Calculated properties

Within DFT (r2SCAN), a neutral missing rhodium atom (V_{Rh}) in Zn2Rh3MgO8 (R-3m, no. 166) (28-atom supercell, elemental reference states) is found to have a defect formation energy of 4.08 eV.

Within SOGGA, a neutral Ni vacancy (site 5 of 5) in MnNi14Sn (P4/mmm) (32-atom cell, from the pure elements) (remark: doubtful: it includes the strain energy of another functional's geometry) is found to have a defect formation energy of 1.66 eV.

A neutral silver antisite on the aluminum site (Ag_{Al}) (site 4 of 4) in Al5Ga2Ag (C2/m, no. 12) (32-atom supercell, elemental reference states) was studied in DFT-PBEsol, where its defect formation energy equals -0.11 eV.

Within vdW-DF2, a neutral H interstitial in Ir2RhGa4 (I4/mmm) (28-atom cell, from the pure elements) (remark: doubtful: it includes the strain energy of another functional's geometry) is found to have a defect formation energy of 1.03 eV.

A neutral missing antimony atom (V_{Sb}) in AgSbS2 (P-1, no. 2) (32-atom supercell, elemental reference states) was studied in DFT-PBEsol, where its defect formation energy equals 1.91 eV.

Within PET-OMat-S (machine-learned potential), a neutral Ge vacancy in Sn2GeSi (P-3m1) (32-atom cell, from the pure elements) is found to have a defect formation energy of 0.09 eV.

A neutral N interstitial in TiIr2In (I4/mmm) (32-atom cell, from the pure elements) was studied in DFT (r2SCAN), where its defect formation energy equals 1.75 eV.

Within hybrid DFT (HSE06), the neutral copper interstitial (Cu_{i}) in GaAuAg2F6 (C2/m, no. 12) (30-atom supercell, elemental reference states) (remark: doubtful: it includes the strain energy of another functional's geometry) is found to have a defect formation energy of 1.34 eV.

A neutral missing antimony atom (V_{Sb}) (site 3 of 4) in NiFeSb6 (C2/m, no. 12) (32-atom supercell, elemental reference states) was studied in vdW-DF2 (remark: doubtful: it includes the strain energy of another functional's geometry), where its defect formation energy equals 1.07 eV.

A neutral rhodium antisite on the palladium site (Rh_{Pd}) (site 3 of 7) in AgPd14Rh (Amm2, no. 38) (48-atom supercell, elemental reference states) was studied in PET-OMat-S (machine-learned potential), where its defect formation energy equals 0.20 eV.

A neutral Si vacancy in La2Cu3Si (P63/mmc) (36-atom cell, from the pure elements) was studied in hybrid DFT (HSE06) (remark: doubtful: it includes the strain energy of another functional's geometry), where its defect formation energy equals 2.75 eV.

A neutral P vacancy in La6SnP2Se3 (P-1) (36-atom cell, from the pure elements) was studied in DFT (r2SCAN), where its defect formation energy equals 4.45 eV.

A neutral missing arsenic atom (V_{As}) (site 3 of 5) in GaIn7P3As5 (P1, no. 1) (32-atom supercell, elemental reference states) was studied in AM05 (remark: doubtful: it includes the strain energy of another functional's geometry), where its defect formation energy equals 2.44 eV.

A neutral missing lanthanum atom (V_{La}) (site 2 of 2) in AlLa5Se8 (I-4, no. 82) (28-atom supercell, elemental reference states) was studied in WC (remark: doubtful: it includes the strain energy of another functional's geometry), where its defect formation energy equals 3.49 eV.

Within SCAN+rVV10, a neutral missing aluminum atom (V_{Al}) in Al3CrHf3Ge2 (P31m, no. 157) (27-atom supercell, elemental reference states) (remark: doubtful: it includes the strain energy of another functional's geometry) is found to have a defect formation energy of 1.69 eV.

Within DFT (LDA), a neutral tellurium antisite on the mercury site (Te_{Hg}) in HgNaKTe2 (I-4m2, no. 119) (25-atom supercell, elemental reference states) (remark: doubtful: it includes the strain energy of another functional's geometry) is found to have a defect formation energy of 0.76 eV.

A neutral Ge-on-Cd antisite in Na2CdGeO4 (I-4) (40-atom cell, from the pure elements) was studied in DFT (r2SCAN), where its defect formation energy equals 0.97 eV.

A neutral Cs vacancy (6-fold site) in Cs2AgCuO4 (Amm2) (32-atom cell, from the pure elements) was studied in r2SCAN+rVV10, where its defect formation energy equals 4.52 eV.

A neutral Te interstitial in Ge2STe (Cc) (32-atom cell, from the pure elements) was studied in hybrid DFT (HSE06) (remark: doubtful: it includes the strain energy of another functional's geometry), where its defect formation energy equals 2.30 eV.

Within r2SCAN+D3(BJ)-ATM, a neutral missing palladium atom (V_{Pd}) (site 3 of 3) in Pd4La2As3P (P-4m2, no. 115) (40-atom supercell, elemental reference states) is found to have a defect formation energy of 1.58 eV.

Within PET-OMat-S (machine-learned potential), a neutral silicon antisite on the iron site (Si_{Fe}) (site 3 of 6) in CoFe14Si (Cmmm, no. 65) (32-atom supercell, elemental reference states) is found to have a defect formation energy of -1.19 eV.

A neutral missing molybdenum atom (V_{Mo}) in Mo2Ti6SiC3 (C2, no. 5) (24-atom supercell, elemental reference states) was studied in PET-OMAD-S (machine-learned potential), where its defect formation energy equals 0.10 eV.

A neutral missing oxygen atom (V_{O}) (6-fold site) in CuMgO2 (Cmme, no. 67) (32-atom supercell, elemental reference states) was studied in DFT-PBEsol, where its defect formation energy equals 3.78 eV.

Within DFT (r2SCAN), a neutral missing oxygen atom (V_{O}) (4-fold site) in WCaO4 (P2/c, no. 13) (24-atom supercell, elemental reference states) is found to have a defect formation energy of 5.48 eV.

A neutral zirconium antisite on the platinum site (Zr_{Pt}) in Pt3Ti2Zr3 (P63/mcm, no. 193) (32-atom supercell, elemental reference states) was studied in DFT-PBEsol, where its defect formation energy equals 3.01 eV.

Within hybrid DFT (HSE06), a neutral missing magnesium atom (V_{Mg}) (site 1 of 2) in Nb3ZrMg4N8 (R-3m, no. 166) (32-atom supercell, elemental reference states) (remark: doubtful: it includes the strain energy of another functional's geometry) is found to have a defect formation energy of 2.78 eV.

A neutral missing zirconium atom (V_{Zr}) in NbZr2Si2 (P4/mbm, no. 127) (30-atom supercell, elemental reference states) was studied in DFT (r2SCAN), where its defect formation energy equals 4.90 eV.

Within hybrid DFT (HSE06), a neutral Ti-on-La antisite in BaLaTi2O5 (P4/mmm) (36-atom cell, from the pure elements) (remark: doubtful: it includes the strain energy of another functional's geometry) is found to have a defect formation energy of 3.05 eV.

A neutral missing hydrogen atom (V_{H}) in IrCaNaH6 (F-43m, no. 216) (72-atom supercell, elemental reference states) was studied in N12 (remark: doubtful: it includes the strain energy of another functional's geometry), where its defect formation energy equals 1.68 eV.

A neutral missing yttrium atom (V_{Y}) (7-fold site) in MnY2S4 (Cmc21, no. 36) (28-atom supercell, elemental reference states) was studied in DFT (LDA) (remark: not the ground state; doubtful: it includes the strain energy of another functional's geometry), where its defect formation energy equals 6.47 eV.

A neutral Ge vacancy (11-fold site) in Mn12Ge5 (R32) (34-atom cell, Mn-rich) was studied in DFT-PBEsol (remark: doubtful), where its defect formation energy equals 2.19 eV.

Within DFT-PBEsol, a neutral N vacancy (next to 2 Al and 2 Ga) in GaAl3N4 (P-4m2) (32-atom cell, from the pure elements) is found to have a defect formation energy of 4.50 eV.